Calculated properties

## Zn₄Pr₅Ca₃ (space group P4/mmm)
r2SCAN results
ρ_calc: 4.89 g/cm³
decomposition energy (negative if stable): 5 meV atom⁻¹
D(EF): 0.66 per eV per atom

## Hg₂Y (space group P6/mmm)
r2SCAN results
ρ_calc: 11.38 g/cm³
decomposition energy (negative if stable): 8 meV atom⁻¹
cohesive energy: 2.18 eV atom⁻¹
D(EF): 0.52 per eV per atom

## WMoSe4 (space group P-6m2)
rev-vdW-DF2 results
ρ_calc: 8.02 g/cm³
decomposition energy (negative if stable): 1 meV atom⁻¹

## PtHfO4 (space group P2/m)
r2SCAN results
ρ_calc: 8.89 g/cm³
decomposition energy (negative if stable): 113 meV atom⁻¹
cohesive energy: 6.00 eV atom⁻¹

## Tb₂PBr₂ (space group P3̄m1)
r2SCAN results
ρ_calc: 5.99 g/cm³
decomposition energy (negative if stable): -86 meV atom⁻¹
D(EF): 0.25 per eV per atom

## Al₂BeSiO₆ (space group Pnma)
r2SCAN results
ρ_calc: 3.88 g/cm³
decomposition energy (negative if stable): 80 meV atom⁻¹
cohesive energy: 6.36 eV atom⁻¹

## HfTeS (space group C2/m)
PBEsol results
ρ_calc: 7.21 g/cm³
decomposition energy (negative if stable): 3 meV atom⁻¹
D(EF): 0.14 per eV per atom

## SrK₃Te (space group P4/nmm)
r2SCAN results
ρ_calc: 1.79 g/cm³
decomposition energy (negative if stable): 59 meV atom⁻¹
cohesive energy: 2.08 eV atom⁻¹
D(EF): 0.49 per eV per atom

## WP (space group P6₃/mmc)
r2SCAN results
ρ_calc: 12.35 g/cm³
decomposition energy (negative if stable): 80 meV atom⁻¹
cohesive energy: 6.02 eV atom⁻¹
D(EF): 0.35 per eV per atom
experimental value: WP (MnP-type, Pnma): density = 12.3 g/cm³

## CrTl₂LiF₆ (space group P3̄m1)
r2SCAN results
ρ_calc: 6.87 g/cm³
decomposition energy (negative if stable): -15 meV atom⁻¹
cohesive energy: 4.14 eV atom⁻¹

## Ti₄Mn₅O₁₈ (space group C2/m)
r2SCAN+U results
ρ_calc: 4.48 g/cm³

## NbTi₃Hf₂C₂N₄ (space group P3̄m1)
PBEsol results
ρ_calc: 8.92 g/cm³
decomposition energy (negative if stable): 46 meV atom⁻¹
D(EF): 0.35 per eV per atom

## ordered SnTe₀.₅Se₀.₅ (space group P2₁)
r2SCAN+rVV10 results
ρ_calc: 6.17 g/cm³
decomposition energy (negative if stable): 18 meV atom⁻¹
cohesive energy: 3.40 eV atom⁻¹

## Cs₃Ga₂As₃O₁₂ (space group Cm)
r2SCAN results
ρ_calc: 4.18 g/cm³
decomposition energy (negative if stable): -6 meV atom⁻¹
cohesive energy: 4.32 eV atom⁻¹

## Heusler Pd₂LiSi
r2SCAN results
ρ_calc: 8.00 g/cm³
decomposition energy (negative if stable): -28 meV atom⁻¹
cohesive energy: 4.29 eV atom⁻¹
D(EF): 0.38 per eV per atom

## Al₁₃Mg₃O₂ (space group P3̄m1)
r2SCAN results
ρ_calc: 2.82 g/cm³
decomposition energy (negative if stable): 40 meV atom⁻¹
cohesive energy: 3.82 eV atom⁻¹
D(EF): 0.27 per eV per atom